Calculated properties

When hexagonal InS2Sc (P63/mmc) is calculated with AM05, the theoretical largest energy gap near the Fermi level is 0.424 eV and the theoretical ε(lowest unoccupied) − ε(highest occupied) is 0.424 eV. We ran HSE on Bi_{Sn} in a sheet of GeS2Se4Sn2 (x_Bi = 25%) and found that its theoretical largest energy gap near the Fermi level is 0.430 eV.